{"compound": "Li4Ca3Si2N6", "space_group": "C2/m", "method": "DFT (r2SCAN)", "average volume per atom [A^3/atom]": 11.2}
{"compound": "MgWN2", "space_group": "P63/mmc", "method": "DFT (r2SCAN)", "mass density [g/cc]": 10.13, "cohesive energy [eV per atom]": 5.89}
{"compound": "Sr5Zn4Ga6", "space_group": "P-3m1, trigonal", "method": "DFT (r2SCAN)", "magnetization M [μB/atom]": 0.00}
{"compound": "MnFeF6", "space_group": "P21/c", "method": "r²SCAN+U", "calculated minimum direct band gap [eV]": 1.72}